Simulation summary

Crystal, Space group, Theory, Calculated energy band gap [eV]
CuAl₂SiBS₇, #144, HSE06 hybrid DFT, 2.73